{"formula": "amorphous SiO2 with 4.1 OH per nm²", "case": "reaction [C4H12NSi]* + Ru(chd)(CO)3 → [C4H12NSi]Ru(chd)(CO)2* + CO (Ru(chd)(CO)3 = tricarbonyl(1,3-cyclohexadiene)ruthenium) at a full inhibitor layer of bis(dimethylamino)dimethylsilane (bound by SiMe2(NMe2)2 + H* → SiC4H12N* + C2H7N; 2.1 per nm²), 1.45 nm² cell, gas at 10 Pa", "xc": "transition-state theory on HSE06-D3(BJ)//r2SCAN+rVV10", "remark": "not checked against measurements; an unconfirmed saddle; one patch of a glass that a learned potential made; the separated products may be too high; the slab has a lower form; with estimated vibrations", "log10 of the net rate per site in s⁻¹ at 150 °C, for this reaction in the absence of competing ones": -16.4, "log10 of the net rate per site in s⁻¹ at 250 °C, for this reaction in the absence of competing ones": -13.3, "log10 of the net rate per site in s⁻¹ at 350 °C, for this reaction in the absence of competing ones": -11.2}
{"formula": "a-Si3N4 surface bearing 4.3 NH2 groups and 4.3 NH groups per nm²", "case": "reaction N-H* + MoCl5 → N-MoCl4* + HCl at a full inhibitor layer of pinacolborane (bound by HBpin + H* → BC6H12O2* + H2; 1.7 per nm²), 1.16 nm² supercell, gas pressure 10 Pa", "xc": "transition-state theory on HSE06-D3(BJ)//r2SCAN+rVV10", "remark": "not checked against measurements; its edge-sharing tetrahedra may be unusually reactive; its electronic state is in doubt; one patch of a glass that a learned potential made; other bonds change too; the slab has a lower form; with estimated vibrations", "log10 of the net rate per site in s⁻¹ at 250 °C, for this reaction in the absence of competing ones": -2.2, "log10 of the net rate per site in s⁻¹ at 400 °C, for this reaction in the absence of competing ones": -2.0, "log10 of the net rate per site in s⁻¹ at 550 °C, for this reaction in the absence of competing ones": -1.8}